Calculated properties

CH$_2$CCHCCH/PtSi(011), Si-terminated, axes b < a < c
functional: optB88-vdW//rev-vdW-DF2
remark: the same calculation in rev-vdW-DF2 missed its lab check
adsorption energy (negative if bound): -3.33 eV
formation energy (against CH4(g) and H2(g)): 5.91 eV

SiN(C(CH$_3$)(NCH$_3$))(CH$_3$)* + H* formation from SiHN(C(CH$_3$)(NCH$_3$))(CH$_3$)* on a (0001)-oriented Ru surface
functional: harmonic transition-state theory on RPBE//rev-vdW-DF2
log10 of the forward rate constant in s⁻¹ (200 °C): 10.1
log10 of the forward rate constant in s⁻¹ (300 °C): 10.7
log10 of the forward rate constant in s⁻¹ (400 °C): 11.1
log10 of the backward rate constant in s⁻¹ (300 °C, per site at unit coverages): 9.8

Al3Ti (space group I4/mmm), interstitial Ti, D022 structure
functional: RPBE
remark: the same calculation in r2SCAN missed its lab check on diffusion in compounds; its lowest form is Ti on Al's site plus Al interstitial
migration barrier (in the basal plane): 1.66 eV
activation energy of diffusion, formation plus migration (in the basal plane, stoichiometric crystal at 300 °C): 4.98 eV
migration barrier counted from the lowest metastable state on its path (in the basal plane): 1.16 eV
saddle-point energy relative to the unreconstructed defect (in the basal plane): 0.61 eV
migration barrier (along c): 1.83 eV
activation energy of diffusion, formation plus migration (along c, stoichiometric crystal at 300 °C): 5.15 eV

a-In–Ga–Zn–O with cation ratio In:Ga:Zn = 1:1:4, Zn atom (bonded to 4 O; 3.43 Å from the defect) at an O vacancy (charge 0; the missing O was bonded to 1 Ga and 2 Zn; nearest metals Ga at 1.5 Å, Zn at 1.7 Å, Zn at 1.7 Å, Zn at 3.4 Å and Zn at 3.4 Å)
functional: r²SCAN
remark: such values missed their lab check; a learned potential made the glass
quadrupole coupling C_Q of ⁶⁷Zn: 22.9 MHz
field-gradient asymmetry η: 0.74